Calculations on the (001) face of IrPd2NiGe2 (space group P-4m2) (19.3-Å-thick slab) with DFT (PBE) yield a surface energy of 1.2 J/m².

Calculations on the (111) face of Pd (space group Fm-3m) (8.9-Å-thick slab) with LDA (VWN) (remark: doubtful: it includes the strain energy of another functional's geometry) yield a surface energy of 1.9 J/m². In experiments on Pd (fcc, Fm-3m), the mean surface energy is 2.1 J/m².

With DFT (PBE), we obtain for the (010) surface of HfZrO4 (space group Pmmn) (3.6 Å film) a surface energy of 0.8 J/m².

With DFT (PBE), we obtain for the (111) face of Tl2SnCl6 (space group Fm-3m) (11.9-Å-thick slab) a surface energy of 0.0 J/m².

With PW91, we obtain for the (11-20) face of ZnSnAsSb (space group R3m) (8.5-Å-thick slab) (remark: doubtful: it includes the strain energy of another functional's geometry) a surface energy of 0.5 J/m².

With DFT (PBEsol), we obtain for the (010) face of ferroelectric orthorhombic ZrO2 (5.1-Å-thick slab) a surface energy of 1.6 J/m². Measurements on ZrO2 (monoclinic, P21/c) find a mean surface energy of 2.9 J/m² (surface enthalpy, hydrated surface, averaged over facets, calorimetry on nanoparticles).

Calculations on the (001) surface of Mo (space group Im-3m) (9.5 Å film) with PET-OMAD-S (machine-learned potential) yield a surface energy of 3.5 J/m². As measured, Mo (bcc, Im-3m) has a mean surface energy of 2.2 J/m².

Calculations on the (001) face of IrPt4 (space group I4/m) (5.9-Å-thick slab) with SevenNet-0 (machine-learned potential) yield a surface energy of 2.2 J/m².